Computed values

Formula & Symmetry & System & Theory & Remark & Strontium-87 Fermi-contact hyperfine coupling [MHz] & ⁸⁷Sr anisotropic hyperfine coupling b (A∥ = a + 2b) [MHz] \\
\hline
tetragonal strontium titanate & I4/mcm & Os-on-Ti substitution ($\mathrm{Os_{Ti}}$), charge +3, spin 1/2, about C1 symmetry, nucleus: Sr with 12 O at 2.67 to 2.89 Å, 3.45 Å from the atom with the most spin, mean of 2 alike & DD-PBE0 on HSE06 geometries & some of the distortion may be the host's own; the isotropic part lacks core polarization & -1.05 & -0.23 \\
monoclinic HfO2 & P21/c & Si on Hf's site next to Sr on Hf's site, charge -1, spin 1/2, about C1 symmetry, nucleus: Sr with 7 O at 2.27 to 2.61 Å, part of the defect, 4.41 Å from the atom with the most spin & PBEsol on HSE06 geometries & this charge is never the stable one; the isotropic part lacks core polarization & -5.64 & -1.44 \\